DFT results

revTPSS predicts that a C dopant on a N site (next to 4 Hf and 2 Ti) in Hf2ZrTiN4 in Pmmm (25% C) has a DOS near EF (about ±0.4 eV) of 0.308 states/eV per atom. DFT-r2SCAN gives Ag substituting for Pt in Ti2VPt in Fm-3m (1 in 8) a DOS near EF (about ±0.4 eV) of 0.853 states/eV per atom, a spin polarization ratio near the Fermi energy of -46.40 %, a total magnetization of the cell of 10.34 μ_B and a highest spin moment of any atom of 1.692 μ_B. GFN1-xTB (tight binding) gives a neutral C vacancy defect in Si3C in P-4m2 (32-atom cell) a DOS near EF (about ±0.4 eV) of 0.268 states/eV per atom. DFT (LDA) predicts that a neutral Si-on-Ge antisite defect (site 1 of 3) in TaSi5Ge6 in P-4m2 (24-atom cell) has a DOS near EF (about ±0.4 eV) of 0.335 states/eV per atom. DFT-PBEsol gives a neutral In interstitial in Ag2In3 in P-3m1 (30-atom cell) (remark: doubtful: the cells may differ in a second way, such as a distortion that only some of them made, so their differences needn't come from the stated change) a DOS near EF (about ±0.4 eV) of 0.342 states/eV per atom. optB88-vdW gives a Zn dopant on an Al site in Al2Cu in P-3m1 (1 in 18) a DOS near EF (about ±0.4 eV) of 0.267 states/eV per atom. DFT-PBE predicts that ZrTi2N3 in P-3m1 has a DOS near EF (about ±0.4 eV) of 0.391 states/eV per atom. DFT-r2SCAN gives a neutral Ru-on-P antisite defect in EuRu4P12 in Im-3 (34-atom cell) (remark: doubtful) a DOS near EF (about ±0.4 eV) of 0.327 states/eV per atom and a spin polarization ratio near the Fermi energy of 33.54 %. vdW-DF-cx predicts that a neutral Hf vacancy in HfTiSi4 in P21/m (24-atom cell) has a DOS near EF (about ±0.4 eV) of 0.301 states/eV per atom. DFT-r2SCAN gives a P dopant on a N site in TaWN2 in P-6m2 (1 in 18) a DOS near EF (about ±0.4 eV) of 0.373 states/eV per atom. DFT (LDA) predicts that a neutral Ti vacancy defect in Hf2TiCN2 in P-3m1 (24-atom cell) has a DOS near EF (about ±0.4 eV) of 0.205 states/eV per atom. PBE+D3(BJ) predicts that a neutral Se-on-W antisite defect (site 2 of 2) in TaW3Se8 in P-6m2 (36-atom cell) has a DOS near EF (about ±0.4 eV) of 0.296 states/eV per atom. MS2 predicts that Ti3MoAl8 in Amm2 has a DOS near EF (about ±0.4 eV) of 0.505 states/eV per atom. PBE+D3(BJ) gives Pt4S2SbSe5 in Cm (close pair) a DOS near EF (about ±0.4 eV) of 0.251 states/eV per atom and a pair interaction energy (negative = attractive) of -0.127 eV. DFT (LDA) gives vanadium aluminum carbide MAX phase in P63/mmc a DOS near EF (about ±0.4 eV) of 0.557 states/eV per atom. DFT-PBEsol gives RuAl2 in P4/mmm a DOS near EF (about ±0.4 eV) of 0.372 states/eV per atom. DFT-PBE predicts that a Zr dopant on a Ti site (site 2 of 3) in Ti4GeSi7 in C2 (1 in 8) has a DOS near EF (about ±0.4 eV) of 0.363 states/eV per atom. optB88-vdW gives Hf3Zr3C4N2 in P321 a DOS near EF (about ±0.4 eV) of 0.291 states/eV per atom. DFT-PBEsol predicts that TiMoAl10 in P312 (remark: doubtful) has a DOS near EF (about ±0.4 eV) of 0.478 states/eV per atom. WC predicts that a Zr dopant on a Ta site in TiTaSi2 in R-3m (25% Zr) has a DOS near EF (about ±0.4 eV) of 0.517 states/eV per atom. DFT-r2SCAN predicts that a neutral Zr interstitial in Zr2InC MAX phase in P63/mmc (32-atom cell) has a DOS near EF (about ±0.4 eV) of 0.403 states/eV per atom. DFT-r2SCAN predicts that a neutral Mo vacancy in MoCrC2 in P-3m1 (36-atom cell) has a DOS near EF (about ±0.4 eV) of 0.515 states/eV per atom. DFT-PBEsol gives HfZr4C2N3 in Cm a DOS near EF (about ±0.4 eV) of 0.248 states/eV per atom. DFT-PBE predicts that Hf4Si4P2ICl in I4mm has a DOS near EF (about ±0.4 eV) of 0.238 states/eV per atom.